{"compound": "Cr2AgYO8", "space_group": "I-4m2, No. 119", "system": "at 300 K", "method": "r2SCAN", "3rd-order/2nd-order force ratio in percent for thermal displacements with classical statistics": 15, "percent of heat-carrying phonon scattering due to four-phonon processes": 23, "percentage of lattice thermal conductivity from wave-like tunnelling": 18}
{"compound": "Fe4Sr2Ba2O11", "space_group": "Cmmm, No. 65", "system": "at 300 K", "method": "r²SCAN+U", "3rd-order/2nd-order force ratio in percent for thermal displacements with classical statistics": 17, "percent of heat-carrying phonon scattering due to four-phonon processes": 7, "percentage of lattice thermal conductivity from wave-like tunnelling": 16}
{"compound": "ZrY2CaO6", "space_group": "R3, No. 146", "system": "at 600 K", "method": "r2SCAN", "3rd-order/2nd-order force ratio in percent for thermal displacements with classical statistics": 21, "percent of heat-carrying phonon scattering due to four-phonon processes": 6, "percentage of lattice thermal conductivity from wave-like tunnelling": 12}
{"compound": "RuAsTe", "space_group": "P2_1/c, No. 14", "system": "at 600 K", "method": "r2SCAN", "3rd-order/2nd-order force ratio in percent for thermal displacements with classical statistics": 17, "percent of heat-carrying phonon scattering due to four-phonon processes": 7, "percentage of lattice thermal conductivity from wave-like tunnelling": 2}
{"compound": "TaRu3", "space_group": "P-6m2", "system": "at 300 K", "method": "r2SCAN", "3rd-order/2nd-order force ratio in percent for thermal displacements with classical statistics": 15, "percent of heat-carrying phonon scattering due to four-phonon processes": 6, "percentage of lattice thermal conductivity from wave-like tunnelling": 1}
{"compound": "ZrMg6S8", "space_group": "Fm-3m, No. 225", "system": "at 600 K", "method": "r2SCAN", "3rd-order/2nd-order force ratio in percent for thermal displacements with classical statistics": 26, "percent of heat-carrying phonon scattering due to four-phonon processes": 15, "percentage of lattice thermal conductivity from wave-like tunnelling": 31}
{"compound": "TlSbTe2", "space_group": "R-3m, No. 166", "system": "at 300 K", "method": "r²SCAN+rVV10", "3rd-order/2nd-order force ratio in percent for thermal displacements with classical statistics": 26, "percent of heat-carrying phonon scattering due to four-phonon processes": 16, "percentage of lattice thermal conductivity from wave-like tunnelling": 15}
{"compound": "MgCaBaSbP", "space_group": "Cmc2_1, No. 36", "system": "at 300 K", "method": "r²SCAN+rVV10", "3rd-order/2nd-order force ratio in percent for thermal displacements with classical statistics": 18, "percent of heat-carrying phonon scattering due to four-phonon processes": 4, "percentage of lattice thermal conductivity from wave-like tunnelling": 4}